Mn [Fm-3m] by MEAM (force field) -> speed of sound (longitudinal, polycrystalline) 5.094 km s⁻¹, S-wave velocity of the polycrystalline material 2.333 km s⁻¹, Debye temperature (elastic) 337.1 K; vs measured: Mn (A12, I-43m): transverse speed of sound = 3280 m/s, or 3.28 km/s; Mn (I-43m): longitudinal speed of sound = 5.56 km/s (298 K), Debye temperature = 420 K
NaLiS [F-43m] by PET-OMAD-S (machine-learned potential) -> mean atomic volume 19.4 Å³ per atom
MgO3Zn2 [I-4m2], yttrium incorporated on the magnesium sublattice, doped at 1 in 5, biaxially strained by -2.4% in the (001) plane by r²SCAN -> ΔE_sub -0.18 eV
AlB2-type Al2Th(11-20) surface, 8.8-Å-thick slab by BLYP -> vacuum work function 3.71 eV
Cd3Ni3S4 [Pm] by PBE (remark: doubtful) -> density of states within about 0.4 eV of the Fermi energy 0.403 states/eV per atom
PSnSr(100) surface [P4/nmm], 10.8-Å-thick slab by PET-MAD-S 1.6 (machine-learned potential) -> γ_surf 0.76 J/m^2
alpha′-CoFe(110) surface, 12.1-Å-thick slab by PBE -> magnetic moment 2.27 μB per atom
BeCdZn2S4 [P3m1], neutral Cd vacancy, 32-atom cell, from the pure elements by PBEsol -> E_f 2.91 eV